DFT results

Q: What does LAK on r2SCAN geometries give for a Ga atom (bonded to 6 O at 1.92 to 2.09 Å) in am-InGaZnO4 (melt-quench model no. 4, without defects) (remark: such values missed their lab check; a learned potential made the glass)?
A: The nuclear quadrupole coupling constant C_Q of ⁷¹Ga is 13.8 MHz.